Relaxed structures from a DFT study of one CH4 molecule in amorphous GeS2

They can include metastable forms, forms that only their symmetry keeps from distorting, and reference structures, such as a clean host or a free molecule. Many lattices were held, and may come from another functional. Learned potentials proposed many of the starting structures, and made any amorphous part.

A cell of the film with one added CH4 (1 C, 34 Ge, 4 H and 68 S atoms), relaxed in r2SCAN+rVV10:
107
Lattice="13.929 0.1517 0.3745 0.147 13.489 0.2666 0.3714 0.2651 14.7419" pbc="T T T"
S 8.304 0.377 0.368
Ge 8.778 6.224 0.578
Ge 6.332 1.186 0.733
S 3.135 2.721 1.025
S 1.348 10.723 0.977
S 12.096 2.045 1.079
S 10.069 7.722 1.623
S 4.72 5.71 1.763
Ge 2.677 6.594 1.846
S 13.177 8.277 2.23
S 8.318 4.937 2.355
S 1.171 0.625 2.664
Ge 0.94 9.328 2.658
S 1.302 5.087 2.753
Ge 12.897 0.942 2.853
S 5.931 1.733 2.864
S 11.907 12.517 2.878
S 11.858 4.92 2.963
Ge 10.005 6.133 3.196
S 2.841 8.312 3.252
Ge 13.394 6.431 3.446
S 7.247 8.747 3.42
H 8.942 2.129 3.847
S 4.915 11.619 4.196
S 8.199 12.354 4.246
S 10.745 9.713 4.344
Ge 6.229 13.42 4.385
S 3.206 2.925 4.525
S 6.055 7.44 4.464
S 0.489 10.477 4.532
Ge 6.882 10.602 4.603
Ge 1.496 1.524 4.687
Ge 12.305 11.26 4.669
S 12.146 1.661 4.85
C 8.85 2.541 4.855
H 7.867 3.004 4.966
H 9.632 3.285 5.016
S 9.635 6.642 5.338
S 13.614 2.908 5.535
H 8.967 1.74 5.592
S 13.337 7.076 5.582
Ge 11.344 8.04 5.667
S 5.872 0.911 6.134
S 2.219 13.213 6.137
S 5.512 4.624 6.24
Ge 3.469 3.765 6.566
Ge 6.251 8.028 6.648
S 11.767 12.304 6.59
S 7.259 9.992 6.728
S 1.973 5.405 6.855
Ge 3.87 0.425 6.983
S 4.119 8.515 7.188
S 11.308 8.504 7.845
S 9.59 3.83 7.946
S 7.457 6.823 8.118
Ge 11.623 10.679 8.102
S 3.261 2.233 8.174
Ge 3.105 6.824 8.178
Ge 6.1 5.075 8.338
S 4.549 12.051 8.327
S 8.364 0.369 9.097
S 13.69 10.722 9.188
S 11.971 0.67 9.368
Ge 8.516 2.551 9.436
S 12.716 4.39 9.403
S 1.483 7.842 9.356
S 6.442 3.308 9.65
S 4.356 5.653 9.578
S 10.08 10.924 9.64
Ge 10.559 4.528 9.835
Ge 13.732 12.765 9.809
Ge 3.168 11.699 10.033
S 1.605 13.374 10.32
S 1.716 4.459 10.486
S 9.842 6.531 10.466
Ge 10.27 13 10.469
Ge 2.574 9.343 10.61
S 4.587 8.559 11.016
S 9.769 2.951 11.223
Ge 13.518 4.527 11.487
S 7.497 9.987 11.711
S 4.442 12.208 11.816
S 3.773 2.118 12.131
S 13.085 6.543 12.344
Ge 5.352 10.217 12.285
S 12.886 2.557 12.385
Ge 2.72 4.061 12.415
Ge 10.864 6.707 12.447
S 1.379 9.867 12.444
S 10.521 12.958 12.607
S 4.337 5.48 12.957
S 10.667 8.844 13.023
Ge 8.231 12.784 13.479
Ge 8.529 9.297 13.597
S 10.226 5.155 13.913
S 1.135 4.285 13.988
S 1.425 0.482 14.109
Ge 3.487 1.394 14.209
Ge 14.07 2.46 14.278
S 7.44 7.461 14.294
Ge 2.646 9.538 14.277
S 6.827 3.452 14.44
S 4.863 9.881 14.427
S 2.162 7.409 14.623
Ge 4.901 4.449 14.867
S 8.611 10.955 14.99
S 5.255 13.473 15.012

A cell of the film with one added CH4 (1 C, 34 Ge, 4 H and 68 S atoms), relaxed in r2SCAN+rVV10:
107
Lattice="13.929 0.1517 0.3745 0.147 13.489 0.2666 0.3714 0.2651 14.7419" pbc="T T T"
S 8.278 0.504 0.301
Ge 8.774 6.317 0.523
Ge 6.307 1.296 0.718
S 11.974 2.113 0.98
S 1.351 10.867 0.959
S 3.089 2.789 1.063
S 10.091 7.797 1.556
S 4.696 5.817 1.783
Ge 2.67 6.747 1.849
S 13.148 8.418 2.182
S 8.346 4.998 2.286
S 0.991 0.708 2.643
Ge 0.904 9.466 2.627
S 1.299 5.232 2.731
Ge 12.724 1.05 2.794
S 11.775 12.61 2.805
S 5.983 1.849 2.862
S 11.887 5.024 2.88
Ge 10.021 6.21 3.125
S 2.804 8.464 3.26
Ge 13.381 6.565 3.385
S 7.223 8.864 3.365
S 4.875 11.707 4.154
S 10.675 9.812 4.264
S 8.155 12.453 4.255
S 6.004 7.552 4.373
Ge 6.18 13.513 4.359
S 3.025 2.964 4.467
S 0.4 10.623 4.485
Ge 6.846 10.693 4.581
Ge 12.208 11.377 4.599
Ge 1.303 1.585 4.669
S 11.923 1.81 4.763
S 9.628 6.726 5.258
S 13.425 2.987 5.505
S 13.311 7.208 5.517
Ge 11.311 8.155 5.585
S 5.317 4.769 6.04
S 5.775 1.038 6.076
S 2.088 13.296 6.129
Ge 3.322 3.851 6.479
S 11.651 12.425 6.516
Ge 6.21 8.073 6.572
S 7.211 10.04 6.697
Ge 3.776 0.523 6.922
S 1.852 5.488 6.873
S 4.089 8.545 7.162
S 9.705 3.956 7.76
S 11.278 8.633 7.756
S 7.436 6.787 7.952
Ge 11.651 10.795 8.02
S 3.165 2.331 8.11
Ge 6.036 5.064 8.124
Ge 3.083 6.853 8.168
S 4.49 12.12 8.206
S 8.525 0.426 8.892
S 13.8 10.841 8.946
S 6.422 3.07 9.061
Ge 8.589 2.625 9.17
S 12.07 0.772 9.315
S 12.787 4.436 9.344
S 1.486 7.892 9.369
S 4.38 5.634 9.493
Ge 10.621 4.645 9.684
S 10.261 10.998 9.707
Ge 13.822 12.851 9.67
Ge 3.203 11.754 9.975
S 10.079 6.716 10.287
S 1.647 13.413 10.305
Ge 10.358 13.12 10.407
S 1.725 4.52 10.496
H 7.656 5.428 10.498
Ge 2.583 9.416 10.588
S 9.692 3.115 11.036
S 4.573 8.594 11.022
Ge 13.516 4.599 11.448
C 7.123 5.573 11.436
H 6.675 6.568 11.441
H 6.356 4.81 11.551
S 7.508 10.033 11.676
S 4.524 12.277 11.713
S 3.787 2.232 12.163
H 7.843 5.487 12.25
Ge 5.367 10.274 12.244
S 12.852 2.636 12.328
S 13.114 6.596 12.365
Ge 10.898 6.81 12.365
S 1.39 9.997 12.411
Ge 2.666 4.135 12.451
S 10.512 13.186 12.553
S 10.666 8.93 12.982
S 4.191 5.61 13.053
Ge 8.222 12.908 13.414
Ge 8.533 9.399 13.579
S 10.149 5.259 13.784
S 1.076 4.334 14.016
S 1.389 0.569 14.075
Ge 3.452 1.485 14.223
Ge 14.003 2.527 14.241
Ge 2.638 9.678 14.257
S 6.763 3.567 14.438
S 7.404 7.637 14.398
S 4.859 10.012 14.395
S 2.139 7.564 14.635
Ge 4.834 4.542 14.909
S 8.662 11.095 14.923
S 5.231 13.57 15.024

A cell of the film with one added CH4 (1 C, 34 Ge, 4 H and 68 S atoms), relaxed in r2SCAN+rVV10:
107
Lattice="13.929 0.1517 0.3745 0.147 13.489 0.2666 0.3714 0.2651 14.7419" pbc="T T T"
S 8.379 0.644 0.388
Ge 8.716 6.284 0.559
Ge 6.366 1.373 0.716
S 12.037 2.111 0.977
S 3.102 2.804 1.007
S 1.135 10.828 0.961
S 10.072 7.752 1.558
S 4.646 5.828 1.746
Ge 2.606 6.722 1.84
S 13.092 8.33 2.226
S 8.303 4.991 2.342
S 1.009 0.665 2.671
Ge 0.805 9.437 2.661
Ge 12.744 1.035 2.802
S 1.283 5.186 2.764
S 11.739 12.621 2.836
S 5.95 1.898 2.851
S 11.84 4.971 2.952
S 6.896 8.722 3.1
Ge 9.996 6.198 3.157
S 2.737 8.46 3.236
Ge 13.354 6.495 3.444
S 4.625 11.775 3.904
S 7.934 12.312 3.9
Ge 6.536 10.611 4.227
Ge 6.051 13.478 4.213
S 5.889 7.353 4.268
S 10.649 9.79 4.298
S 3.028 2.906 4.5
S 0.33 10.6 4.525
Ge 12.144 11.388 4.637
Ge 1.3 1.54 4.702
S 11.932 1.792 4.766
S 9.607 6.755 5.282
S 13.432 2.956 5.529
S 13.301 7.165 5.569
Ge 11.318 8.155 5.63
S 5.776 0.865 6.018
S 5.37 4.612 6.08
S 2.052 13.258 6.2
S 6.987 10.056 6.329
Ge 6.158 8.006 6.417
Ge 3.346 3.78 6.517
S 11.537 12.414 6.555
Ge 3.786 0.45 6.939
S 1.899 5.442 6.898
S 4.099 8.516 7.165
S 9.681 3.848 7.801
S 7.445 6.73 7.795
S 11.331 8.655 7.808
S 3.226 2.265 8.146
Ge 6.075 5.023 8.146
Ge 11.78 10.808 8.062
Ge 3.113 6.833 8.191
H 8.528 9.327 8.175
S 4.521 12.085 8.275
S 14.028 10.944 8.694
S 8.6 0.322 9.049
H 6.981 9.24 9.092
C 8.018 9.584 9.101
H 8.037 10.665 9.234
S 12.185 0.852 9.304
Ge 8.611 2.537 9.266
S 12.747 4.52 9.347
S 6.484 3.184 9.361
S 1.53 7.895 9.397
S 4.443 5.655 9.524
Ge 13.928 12.901 9.561
Ge 10.579 4.6 9.713
H 8.538 9.097 9.924
S 10.787 11.027 10.019
Ge 3.217 11.752 10.039
S 9.816 6.59 10.347
S 1.675 13.412 10.345
S 1.703 4.565 10.468
Ge 10.552 13.18 10.523
Ge 2.615 9.411 10.636
S 9.785 3.021 11.091
S 4.613 8.635 11.141
Ge 13.496 4.625 11.454
S 4.469 12.31 11.812
S 7.443 10.29 12.005
S 3.783 2.243 12.104
S 12.897 2.634 12.324
Ge 2.691 4.163 12.398
S 12.991 6.604 12.362
Ge 10.76 6.77 12.378
S 1.343 9.979 12.411
Ge 5.285 10.326 12.435
S 10.674 13.235 12.678
S 4.271 5.609 12.959
S 10.592 8.902 12.99
Ge 8.372 12.953 13.557
S 10.029 5.216 13.799
Ge 8.532 9.454 13.774
S 1.102 4.365 13.969
S 1.448 0.57 14.078
Ge 3.506 1.499 14.175
Ge 14.062 2.531 14.23
Ge 2.508 9.654 14.303
S 6.791 3.634 14.416
S 7.375 7.642 14.397
S 2.076 7.512 14.618
S 4.705 10.036 14.553
Ge 4.838 4.568 14.858
S 5.329 13.625 14.962
S 8.839 11.134 15.116

A cell of the film with one added CH4 (1 C, 34 Ge, 4 H and 68 S atoms), relaxed in r2SCAN+rVV10:
107
Lattice="13.929 0.1517 0.3745 0.147 13.489 0.2666 0.3714 0.2651 14.7419" pbc="T T T"
S 8.38 0.645 0.376
Ge 8.71 6.289 0.557
Ge 6.368 1.374 0.714
S 12.04 2.11 0.979
S 3.101 2.801 1.006
S 1.123 10.826 0.959
S 10.066 7.757 1.556
S 4.636 5.83 1.747
Ge 2.593 6.718 1.836
S 13.082 8.328 2.225
S 8.291 4.999 2.342
S 1.011 0.664 2.67
Ge 0.794 9.435 2.659
Ge 12.747 1.037 2.806
S 1.27 5.18 2.759
S 11.735 12.626 2.84
S 5.958 1.89 2.853
S 11.824 4.97 2.953
S 6.908 8.712 3.108
Ge 9.984 6.204 3.157
S 2.725 8.455 3.232
Ge 13.342 6.491 3.441
S 4.64 11.764 3.908
S 7.948 12.304 3.906
Ge 6.552 10.602 4.235
Ge 6.064 13.469 4.215
S 5.885 7.354 4.274
S 10.644 9.79 4.298
S 3.039 2.91 4.496
S 0.323 10.599 4.524
Ge 12.138 11.389 4.639
Ge 1.311 1.543 4.698
S 11.941 1.793 4.771
S 9.599 6.761 5.284
S 13.442 2.957 5.533
S 13.295 7.162 5.565
Ge 11.315 8.157 5.629
S 5.789 0.859 6.019
S 5.375 4.615 6.084
S 2.069 13.258 6.187
S 6.991 10.05 6.341
Ge 6.156 8.003 6.426
Ge 3.353 3.778 6.515
S 11.521 12.41 6.556
Ge 3.797 0.449 6.937
S 1.9 5.435 6.898
S 4.097 8.512 7.173
S 9.682 3.851 7.795
S 7.444 6.73 7.804
S 11.342 8.655 7.808
S 3.231 2.263 8.143
Ge 11.785 10.809 8.062
Ge 6.074 5.023 8.152
Ge 3.109 6.827 8.193
H 8.551 9.316 8.182
S 4.524 12.086 8.281
S 14.036 10.956 8.677
S 8.606 0.323 9.04
H 7.025 9.213 9.13
C 8.049 9.59 9.109
H 8.039 10.675 9.206
S 12.186 0.861 9.304
Ge 8.612 2.538 9.259
S 12.746 4.524 9.349
S 6.485 3.181 9.361
S 1.521 7.893 9.393
S 4.44 5.652 9.528
Ge 13.926 12.907 9.558
Ge 10.577 4.605 9.709
H 8.6 9.147 9.936
S 10.814 11.034 10.031
Ge 3.21 11.752 10.039
S 9.812 6.593 10.346
S 1.671 13.415 10.345
S 1.7 4.564 10.471
Ge 10.555 13.187 10.52
Ge 2.603 9.41 10.633
S 9.785 3.023 11.085
S 4.6 8.635 11.141
Ge 13.493 4.625 11.458
S 4.456 12.309 11.817
S 7.43 10.285 11.997
S 3.787 2.243 12.103
S 12.891 2.635 12.328
Ge 2.694 4.162 12.398
S 12.986 6.604 12.365
Ge 10.755 6.771 12.377
S 1.331 9.978 12.408
Ge 5.273 10.325 12.435
S 10.67 13.235 12.676
S 4.271 5.609 12.96
S 10.586 8.904 12.987
Ge 8.366 12.956 13.546
S 10.023 5.218 13.798
Ge 8.525 9.457 13.765
S 1.104 4.364 13.967
S 1.449 0.568 14.072
Ge 3.508 1.496 14.173
Ge 14.064 2.529 14.23
Ge 2.495 9.651 14.301
S 6.789 3.637 14.418
S 7.369 7.645 14.394
S 2.062 7.508 14.614
S 4.693 10.032 14.553
Ge 4.834 4.568 14.86
S 5.332 13.624 14.964
S 8.823 11.139 15.107

A cell of the film with one added CH4 (1 C, 34 Ge, 4 H and 68 S atoms), relaxed in r2SCAN+rVV10:
107
Lattice="14.9965 0.2922 0.1177 0.3114 13.8391 -0.1146 0.1406 -0.1104 13.7035" pbc="T T T"
S 12.044 0.355 0.27
Ge 11.627 5.279 0.333
S 3.264 3.664 0.478
S 12.562 10.421 0.548
Ge 1.644 1.645 0.585
S 1.537 10.024 0.629
S 6.096 5.707 0.85
S 8.654 1.845 0.962
S 9.573 5.495 1.113
S 3.072 13.837 1.235
Ge 14.893 4.87 1.482
Ge 12.461 12.415 1.468
Ge 10.51 0.938 1.777
S 14.967 2.68 1.934
Ge 4.794 4.347 2.036
Ge 9.337 3.575 2.198
S 12.921 5.578 2.151
S 4.772 8.907 2.314
S 14.453 12.628 2.474
S 1.429 5.612 2.616
S 5.222 2.258 2.677
Ge 5.872 7.012 2.667
S 10.632 12.795 2.679
S 8.243 9.298 2.841
S 5.981 12.265 2.79
S 14.28 8.842 2.9
S 11.146 2.631 3.085
Ge 6.257 10.162 3.406
S 7.812 7.487 3.712
S 7.999 4.321 3.799
S 4.543 5.628 3.832
Ge 14.361 10.879 3.85
Ge 0.333 7.003 3.987
Ge 6.705 2.604 4.311
S 7.862 0.728 4.542
Ge 6.563 13.069 4.798
S 1.131 11.079 4.945
S 12.433 11.15 4.901
S 12.117 7.317 5.172
S 2.034 7.595 5.297
S 13.838 6.316 5.513
S 6.054 10.068 5.639
S 4.683 13.717 5.803
S 7.558 11.439 5.947
Ge 12.413 9.328 6.165
S 1.347 1.303 6.29
S 5.888 3.329 6.253
Ge 1.099 9.334 6.313
S 9.489 3.034 6.496
S 12.884 2.497 6.606
S 10.441 9.884 7.041
S 2.822 4.497 7.251
S 9.431 6.358 7.497
Ge 7.554 2.635 7.56
S 14.179 9.252 7.556
S 2.625 10.139 7.686
Ge 14.561 1.568 7.775
Ge 11.065 2.277 7.861
Ge 5.104 0.069 8.029
Ge 2.242 2.462 7.978
S 14.434 13.26 8.099
S 7.29 0.522 8.211
S 10.485 0.231 8.447
Ge 9.917 8.305 8.485
S 4.619 7.196 8.93
S 5.325 11.952 8.987
Ge 3.035 5.636 9.148
S 3.884 1.529 9.184
S 0.425 2.533 9.278
Ge 9.286 5.081 9.313
Ge 2.898 8.588 9.258
S 7.416 3.893 9.388
S 1.302 7.023 9.442
S 7.974 8.897 9.358
S 11.2 3.845 9.541
Ge 12.638 13.472 9.467
S 11.676 7.982 9.801
S 12.357 11.444 10.209
Ge 14.76 11.179 10.279
S 12.9 1.358 10.817
S 3.277 4.161 10.81
S 8.584 12.331 10.783
S 3.038 9.984 10.985
Ge 6.325 12.343 11.001
Ge 8.27 10.162 11.18
S 9.04 5.922 11.369
Ge 10.869 2.3 11.574
Ge 10.571 7.52 11.654
H 7.21 2.297 11.94
S 14.848 8.905 11.946
H 5.992 3.594 11.995
S 6.205 10.297 11.968
S 1.742 1.287 12.168
S 5.241 0.159 12.271
S 14.998 12.511 12.27
C 6.812 3.118 12.537
Ge 2.017 8.725 12.498
Ge 3.334 13.104 12.562
H 7.604 3.846 12.73
Ge 2.536 5.099 12.704
S 9.652 9.276 12.665
S 0.344 4.915 12.87
S 12.438 3.403 12.964
S 3.475 7.085 12.963
S 12.226 7.098 13.041
Ge 14.738 10.673 13.398
H 6.439 2.708 13.477

A cell of the film with one added CH4 (1 C, 34 Ge, 4 H and 68 S atoms), relaxed in r2SCAN+rVV10:
107
Lattice="14.9965 0.2922 0.1177 0.3114 13.8391 -0.1146 0.1406 -0.1104 13.7035" pbc="T T T"
H 7.639 13.114 -0.007
Ge 11.648 5.333 0.338
S 12.086 0.431 0.356
S 3.321 3.655 0.418
H 8.073 11.427 0.352
C 8.399 12.467 0.435
Ge 1.695 1.669 0.53
S 12.555 10.523 0.64
S 1.545 10.046 0.672
S 6.185 5.606 0.773
S 8.718 1.958 1.035
S 3.155 13.867 1.149
S 9.628 5.613 1.189
Ge 14.941 4.881 1.45
H 8.515 12.713 1.49
Ge 12.545 12.519 1.585
Ge 10.594 1.069 1.882
S 15.021 2.688 1.896
Ge 4.829 4.337 1.996
S 12.988 5.634 2.119
S 4.858 8.886 2.13
Ge 9.375 3.695 2.267
Ge 5.957 7 2.54
S 14.565 12.63 2.538
S 1.475 5.62 2.588
S 5.232 2.268 2.694
S 8.274 9.361 2.803
S 5.833 12.258 2.788
S 14.288 8.832 2.917
S 10.855 13.006 2.946
S 11.203 2.793 3.154
Ge 6.244 10.158 3.332
S 7.858 7.526 3.634
S 4.591 5.683 3.742
S 7.998 4.366 3.869
Ge 14.385 10.862 3.885
Ge 0.361 6.986 3.976
Ge 6.703 2.628 4.335
S 7.804 0.708 4.527
Ge 6.48 13.064 4.774
S 12.44 11.097 4.923
S 1.125 11.051 5.017
S 12.137 7.228 5.175
S 2.045 7.581 5.307
S 13.884 6.263 5.498
S 6.005 10.018 5.563
S 4.603 13.731 5.77
S 7.473 11.416 5.907
Ge 12.403 9.248 6.158
S 1.292 1.314 6.281
S 5.871 3.34 6.283
Ge 1.077 9.287 6.355
S 9.436 2.982 6.541
S 12.829 2.481 6.626
S 10.39 9.772 6.976
S 2.779 4.515 7.236
S 9.321 6.245 7.513
Ge 7.503 2.592 7.609
S 14.15 9.186 7.578
S 2.577 10.122 7.734
Ge 14.52 1.568 7.784
Ge 11.027 2.253 7.903
Ge 5.025 0.06 7.993
Ge 2.197 2.478 7.96
S 14.41 13.262 8.13
S 7.222 0.459 8.153
Ge 9.85 8.212 8.441
S 10.457 0.213 8.508
S 4.601 7.204 8.917
S 5.229 11.949 8.951
Ge 3.026 5.637 9.139
S 3.846 1.544 9.155
S 0.387 2.553 9.27
Ge 2.882 8.582 9.304
S 7.914 8.803 9.328
Ge 9.229 5.013 9.368
S 7.409 3.741 9.517
S 1.294 7.01 9.507
Ge 12.624 13.466 9.513
S 11.175 3.827 9.572
S 11.617 7.896 9.748
Ge 14.76 11.181 10.331
S 12.356 11.437 10.262
S 8.584 12.269 10.546
S 3.341 4.171 10.792
S 12.892 1.353 10.86
Ge 6.348 12.368 10.89
S 3.026 9.986 11.022
Ge 8.246 10.138 11.087
S 9.006 5.872 11.418
Ge 10.862 2.3 11.617
Ge 10.53 7.493 11.627
S 6.199 10.35 11.909
S 14.83 8.931 12.013
S 5.339 0.259 12.119
S 1.781 1.317 12.11
S 15.02 12.532 12.307
Ge 2.009 8.738 12.545
Ge 3.434 13.181 12.468
S 9.644 9.289 12.586
Ge 2.571 5.105 12.671
S 0.38 4.912 12.835
S 12.43 3.437 12.985
S 3.48 7.095 12.98
S 12.212 7.136 13.003
Ge 14.736 10.71 13.457
H 9.49 12.483 13.611

A cell of the film with one added CH4 (1 C, 34 Ge, 4 H and 68 S atoms), relaxed in r2SCAN+rVV10:
107
Lattice="14.9965 0.2922 0.1177 0.3114 13.8391 -0.1146 0.1406 -0.1104 13.7035" pbc="T T T"
S 11.953 0.357 0.235
S 3.348 3.68 0.427
Ge 11.655 5.239 0.371
S 12.55 10.421 0.463
Ge 1.766 1.676 0.564
S 1.555 10.031 0.629
S 6.223 5.587 0.791
S 8.552 1.936 0.935
S 9.644 5.519 1.235
S 3.23 13.879 1.19
Ge 12.358 12.394 1.406
Ge 14.957 4.866 1.464
Ge 10.382 0.917 1.717
S 0.085 2.387 1.804
Ge 4.84 4.359 2.027
S 4.996 8.917 2.078
Ge 9.309 3.58 2.247
S 12.978 5.509 2.168
Ge 6.025 7.004 2.543
S 14.309 12.646 2.483
S 1.471 5.673 2.571
S 10.476 12.738 2.554
S 6.09 12.274 2.736
S 5.178 2.287 2.766
S 14.223 8.864 2.853
S 8.402 9.313 2.883
S 11.071 2.53 3.101
Ge 6.374 10.16 3.317
S 4.607 5.741 3.744
S 7.911 7.485 3.682
Ge 14.248 10.883 3.845
S 7.996 4.335 3.866
Ge 0.329 7.052 3.922
Ge 6.684 2.63 4.381
S 7.858 0.758 4.574
Ge 6.583 13.06 4.777
S 1.023 11.121 4.926
S 12.307 11.089 4.891
S 12.115 7.267 5.187
S 2.018 7.666 5.244
S 13.882 6.327 5.459
S 6.054 10.041 5.54
S 4.685 13.683 5.776
S 7.542 11.408 5.93
Ge 12.353 9.283 6.191
S 1.309 1.311 6.264
S 5.863 3.344 6.327
Ge 1.065 9.377 6.294
S 9.441 3.051 6.599
S 12.845 2.535 6.696
S 10.366 9.797 7.08
S 2.708 4.503 7.237
S 9.364 6.299 7.646
S 14.15 9.31 7.554
Ge 7.506 2.622 7.651
S 2.599 10.183 7.665
Ge 14.543 1.53 7.779
Ge 11.023 2.249 7.937
Ge 5.104 0.039 8.006
Ge 2.225 2.434 7.966
S 14.397 13.221 8.051
S 7.288 0.477 8.187
H 12.774 5.405 8.169
H 14.533 5.162 8.258
S 10.469 0.176 8.448
H 13.843 6.779 8.51
Ge 9.811 8.279 8.592
C 13.69 5.715 8.673
S 4.63 7.215 8.824
S 5.34 11.967 9.04
S 3.933 1.564 9.125
Ge 3.038 5.664 9.108
Ge 2.939 8.629 9.23
S 0.464 2.372 9.334
S 7.321 3.798 9.538
Ge 9.182 5.014 9.459
S 1.347 7.083 9.469
S 7.872 8.88 9.471
Ge 12.633 13.436 9.458
S 11.068 3.741 9.68
H 13.603 5.51 9.743
S 11.547 8.058 9.938
S 12.392 11.42 10.239
Ge 14.804 11.207 10.288
S 12.893 1.336 10.793
S 3.328 4.195 10.77
S 8.68 12.293 10.753
S 3.1 10.003 10.974
Ge 6.432 12.457 10.996
Ge 8.238 10.167 11.27
S 8.968 5.86 11.512
Ge 10.857 2.175 11.669
Ge 10.477 7.49 11.776
S 14.878 8.933 11.935
S 1.846 1.31 12.145
S 6.213 10.492 12.104
S 5.405 0.365 12.174
S 15.051 12.541 12.279
Ge 2.049 8.755 12.482
Ge 3.536 13.208 12.512
Ge 2.577 5.117 12.666
S 0.385 4.907 12.847
S 9.506 9.205 12.815
S 3.505 7.105 12.945
S 12.446 3.38 12.968
S 12.202 7.074 13.081
Ge 14.76 10.7 13.394

A cell of the film with one added CH4 (1 C, 34 Ge, 4 H and 68 S atoms), relaxed in r2SCAN+rVV10:
107
Lattice="14.9965 0.2922 0.1177 0.3114 13.8391 -0.1146 0.1406 -0.1104 13.7035" pbc="T T T"
S 11.944 0.314 0.221
S 3.33 3.686 0.431
Ge 11.662 5.229 0.381
S 12.565 10.385 0.485
Ge 1.746 1.679 0.567
S 1.555 9.983 0.634
S 6.216 5.576 0.772
S 8.546 1.903 0.914
S 9.635 5.487 1.209
S 3.221 13.875 1.158
Ge 12.362 12.368 1.412
Ge 14.95 4.854 1.558
Ge 10.372 0.881 1.7
S 15.067 2.653 1.949
Ge 4.836 4.358 2.021
S 5.008 8.91 2.056
Ge 9.305 3.55 2.226
S 12.949 5.495 2.211
Ge 6.036 6.998 2.522
S 14.312 12.615 2.494
S 10.474 12.708 2.552
S 1.454 5.603 2.717
S 6.089 12.264 2.722
S 5.164 2.283 2.756
S 14.239 8.82 2.917
S 8.413 9.308 2.858
S 11.062 2.496 3.083
Ge 6.384 10.151 3.299
S 4.622 5.744 3.737
S 7.927 7.477 3.653
S 7.99 4.32 3.836
Ge 14.249 10.861 3.871
Ge 0.322 7.022 4.033
Ge 6.675 2.622 4.365
S 7.851 0.752 4.555
Ge 6.582 13.05 4.764
S 1.017 11.119 4.949
S 12.307 11.081 4.911
S 12.108 7.264 5.271
S 2.028 7.669 5.311
S 6.069 10.025 5.522
S 13.866 6.318 5.587
S 4.684 13.663 5.764
S 7.551 11.4 5.912
S 1.318 1.327 6.195
Ge 12.355 9.297 6.237
S 5.857 3.339 6.311
Ge 1.073 9.392 6.34
S 9.433 3.052 6.566
S 12.85 2.568 6.666
S 10.362 9.826 7.109
S 2.674 4.523 7.228
Ge 7.505 2.616 7.629
S 9.28 6.323 7.624
S 14.156 9.284 7.597
S 2.649 10.239 7.645
Ge 14.547 1.51 7.702
Ge 11.024 2.263 7.9
Ge 2.227 2.431 7.922
Ge 5.107 0.037 7.991
S 14.369 13.212 7.982
S 7.292 0.469 8.162
S 10.473 0.199 8.445
Ge 9.783 8.283 8.583
S 4.656 7.213 8.846
H 13.788 5.539 9.006
S 5.344 11.971 9.039
S 3.947 1.587 9.086
Ge 3.01 5.706 9.09
Ge 2.997 8.683 9.202
S 0.472 2.292 9.284
Ge 9.164 5.024 9.432
S 1.359 7.19 9.361
Ge 12.648 13.456 9.437
S 7.329 3.773 9.528
S 7.86 8.895 9.485
S 11.08 3.794 9.607
S 11.541 8.006 9.896
C 14.033 5.507 10.07
H 15.085 5.247 10.191
S 12.413 11.443 10.235
Ge 14.824 11.23 10.297
H 13.839 6.476 10.53
H 13.443 4.742 10.572
S 3.194 4.206 10.747
S 8.684 12.315 10.746
S 12.912 1.351 10.779
S 3.126 10.024 10.978
Ge 6.435 12.474 10.993
Ge 8.25 10.188 11.271
S 8.97 5.851 11.497
Ge 10.875 2.223 11.621
Ge 10.485 7.477 11.758
S 14.886 8.953 11.903
S 1.814 1.349 12.143
S 6.234 10.519 12.122
S 5.395 0.39 12.15
S 15.057 12.536 12.314
Ge 2.06 8.758 12.458
Ge 3.516 13.241 12.47
Ge 2.545 5.125 12.686
S 9.545 9.218 12.787
S 3.516 7.1 12.893
S 12.453 3.36 12.991
S 0.361 4.977 12.968
S 12.188 7.076 13.101
Ge 14.765 10.682 13.406
